Compound  Space group  System  Functional  Remark  Magnetic moment [μB/atom]
Fe2Ga2S5  P63/mmc  sheet, 1 layer  r2SCAN+rVV10  not the ground state  0.89
Y4Co4InGa  C2  -  PBEsol  -  0.10
KGdS2  R-3m  (11-20) surface, 8.1 Å film  HSE06  -  1.75
Ga4Mn3  No. 166  -  r²SCAN  -  1.14
gadolinium oxychloride (100)  No. 129  7.8 Å thin film  r²SCAN  -  2.33
SnNi4SiO8  No. 216  -  LDA  -  0.57
Fe2PtRe  No. 12  -  BLYP  not the ground state  0.42
GaFe5V4 (110)  No. 123  6.0 Å thin film  PBEsol  -  0.03